First-principles data

DFT-r2SCAN run on F diffusion along the Σ7 (21-30)[0001] symmetric tilt grain boundary in hcp Ru (remark: this method missed its lab check) finished: migration barrier of the pair of substitutional F and a vacancy on Ru sites (along [0001]) = 2.21 eV, migration barrier of the pair of substitutional F and a vacancy on Ru sites (along [4-510]) = 3.26 eV, migration barrier of the interstitial F (along [0001]) = 0.68 eV, migration barrier of the interstitial F (along [4-510]) = 2.80 eV